DFT results

Calculations on YGe [P63/mmc] (started as NiAs type) with DFT-LDA yield a D(E) averaged from about 0.2 eV below to about 0.2 eV above EF of 0.846 states/eV per atom, an average band velocity magnitude at EF of 4.051 10⁵ m/s and a relative total energy (Cmcm phase taken as zero) of 394.8 meV atom⁻¹.